DFT results

When trigonal MoTaSi₂C₄ (space group P3m1) (P3m1 order with 10% unlike pairs) is calculated with r2SCAN meta-GGA, the E_f is 0.0 eV/atom.
We ran r2SCAN meta-GGA on tetragonal AlRu₆Si (space group P4/mmm) and found that its E_f is 0.0 eV/atom.